Computed values

Task: estimate the r2SCAN-L result for 6R-CaSi2 (R-3m) (remark: doubtful: it includes the strain energy of another functional's geometry).
Answer: ΔEf -0.4 eV atom⁻¹
When it is measured, the formation enthalpy is -151 kJ/mol (C12, 298 K).

Q: What does HSE06 give for K3Na3As2PH3 (R3)?
A: The ΔEf is -0.4 eV atom⁻¹.